Calculated properties

Compound	System	Functional	Remark	Segregation energy, E_seg, with respect to the most stable bulk site in Mo (negative for attraction) [eV]
C diffusion along the coincidence interface of Mo(110) with TiN(001)	12:10 surface unit cells, twist angle 26.2°, in-plane strain in TiN of -1.9% and -4.1%	r2SCAN meta-GGA	this method missed its lab check; an idealized interface	-2.68
Re diffusion along the Σ5 (310)[001] symmetric tilt grain boundary in bcc Mo	-	r2SCAN meta-GGA	this method missed its lab check	-0.16